Computed values

Within optB86b-vdW on r2SCAN geometries, Rh dissolved in TiN (space group Fm3̄m) (Δμi ≤ 0 and vacancy E_f ≥ 0 as the only bounds on the rich limits, no limits from other compounds) (remark: not checked against measurements) is found to have an equilibrium interstitial diffusion activation energy Q in the Ti-rich limit, measured from its lowest-energy site of 5.93 eV and an equilibrium interstitial diffusion activation energy Q in the N-rich limit, measured from its lowest-energy site of 7.36 eV.

Within r²SCAN, Pt dissolved in TaN (space group P6̄m2) (Δμi ≤ 0 and vacancy E_f ≥ 0 as the only bounds on the rich limits, no limits from other compounds) (remark: not checked against measurements; this route is in doubt) is found to have an equilibrium interstitial diffusion activation energy Q in the Ta-rich limit, measured from its lowest-energy site of 10.22 eV and an equilibrium interstitial diffusion activation energy Q in the N-rich limit, measured from its lowest-energy site of 12.88 eV.

Within RPBE on r2SCAN geometries, Mn dissolved in Nb₄N₃ (space group I4/mmm) (Δμi ≤ 0 and vacancy E_f ≥ 0 as the only bounds on the rich limits, no limits from other compounds) (remark: not checked against measurements; this route is in doubt) is found to have an equilibrium interstitial diffusion activation energy Q in the Nb-rich limit, measured from its lowest-energy site of 4.76 eV and an equilibrium interstitial diffusion activation energy Q in the N-rich limit, measured from its lowest-energy site of 6.13 eV.